Computed values

A (11$\bar{2}$0) slab of trigonal Cd$_3$MgSe$_3$Te in P3m1 (6.5 Å film) was studied in HSE, where its surface energy σ equals 0.30 J m⁻². Within PET-OMAD-S (machine-learned potential), a Rh-on-Mo substitution in hexagonal Ir$_3$Mo in P6$_3$/mmc (1 in 6) is found to have a ΔE$_{sub}$ of 1.62 eV. A (110) slab of cubic AcOH in F$\bar{4}$3m (4.1 Å film) was studied in GGA-PBEsol, where its E$_{vac}$ − E$_{CBM}$ equals 1.11 eV. Within r2SCAN+D3(BJ)-ATM, a H-on-N substitution in cubic GaTi$_7$N$_2$ in Fm$\bar{3}$m (1 in 8) is found to have a ΔE$_{sub}$ of 3.66 eV. A Cd-on-Pd substitution in hexagonal PdSrAs in P6$_3$/mmc (1 in 8) was studied in MGGAC, where its density of electronic states g(E) within roughly 0.4 eV on either side of the Fermi level equals 0.302 states/eV per atom. An In-on-Ga substitution in trigonal GaPdLa in P31m (1 in 9) was studied in GGA-PBEsol, where its density of electronic states g(E) within roughly 0.4 eV on either side of the Fermi level equals 0.621 states/eV per atom. zincblende beryllium polonide in F$\bar{4}$3m was studied in HSE, where its electron effective mass m* equals 0.33 m₀. An Au-on-Ir substitution (next to 10 Ir and 2 Rh) in cubic RhIr$_7$ in Fm$\bar{3}$m (1 in 28) was studied in r2SCAN+SOC, where its density of electronic states g(E) within roughly 0.4 eV on either side of the Fermi level equals 0.967 states/eV per atom.